First-principles data

clean (110) surface of molybdenum, surface Mo atom (bonded to 10 Mo, and to C and Hf of the adsorbate; level with the adsorbate-free surface's top heavy atom; one of 2 alike) beside intact adsorbed HfCp2Me2, coverage 0.89 per nm²; r²SCAN+rVV10 (remark: partly dissociated, with a bond stretched by over 18%; at best metastable, as a reacted form is lower); smallest bonded Mo–Mo distance: 2.64 Å; d_max(Mo–Mo): 3.15 Å; length of the Mo-C bond to the adsorbed species: 2.30 Å; length of the Mo-Hf bond to the adsorbed species: 2.76 Å
polar orthorhombic Hf₀.₅Zr₀.₅O₂ (space group 29) with cation-site La at 6.25% and compensating O vacancies on 1.56% of the O sublattice, (001) film at 0% biaxial strain, one quasi-random Hf15Zr15La2O63 cell, uniform polarization reversal through the tetragonal structure; r2SCAN (remark: not checked against measurements; the tetragonal structure is distorted); ferroelectric switching energy barrier: 54.4 meV per formula unit; ΔE between final and initial polarization states, E_final − E_initial, with dopants kept on their original sites: 41.0 meV per formula unit; spontaneous polarization Ps (half the switched charge along c): 44.9 μC/cm2
amorphous Si₃N₄ with 4.3 NH₂/nm² and 4.3 NH/nm² vs amorphous SiO₂ with 4.1 OH/nm², initial uptake of tricarbonyl(trimethylenemethane)ruthenium after the inhibitor (dimethylamino)trimethylsilane (100 Pa; a layer with a one-molecule gap in each cell wherever it stays), precursor at 10 Pa; transition-state theory on ωB97M-V//r²SCAN+rVV10 (no better than guessing on published processes) (remark: r2SCAN+rVV10 missed its lab check on sticking probabilities; first steps on ideal surfaces, not a film's selectivity; one patch of a glass that a learned potential made; the limits are for a further step that takes 1 s or no time; the reference surface relaxed to a lower form; the slab has a lower form; this approach missed its lab check on selectivity; uptake on SiO2 is rough); lower limit of log10(uptake rate on Si₃N₄ / uptake rate on SiO₂) at 150 °C: 4.3; lower limit of log10(uptake rate on Si₃N₄ / uptake rate on SiO₂) at 250 °C: 3.0; log10(r_Si₃N₄/r_SiO₂) upper bound (150 °C): 5.6; log10(r_Si₃N₄/r_SiO₂) upper bound (250 °C): 5.7
gas-phase dissociative electron attachment e⁻ + InMe2(iPr) → InMe(iPr) + CH3⁻; r²SCAN-D4//ωB97X-D3(BJ) (remark: not checked against measurements); thermochemical threshold at 0 K: 2.48 eV